Computed values

Formula & Symmetry & Case & Functional & Remark & Result \\
\hline
SnGe₁₁ & C222 & - & PET-OMat-S (machine-learned potential) & - & bulk modulus 53 GPa \\
ordered Zr₀.₅Ti₀.₅O₂ & Pmmm & +2.4% [010] uniaxial strain, lateral dimensions fixed & r²SCAN & - & hole mass (harmonic mean over directions) 2.404 m_e; energy relative to the unstrained cell 8.510 meV/atom; uniaxial stress, positive in tension 9.840 GPa \\
C₆H₉BF₃NO & P2₁/c & - & vdW-DF-C09 & - & energy of formation -0.8 eV/atom \\
hexagonal SrNiO3 & P63/mmc & +2.4% biaxial strain in the (11-20) plane & r2SCAN+SOC & doubtful & mean electron mass 1.45 m_e \\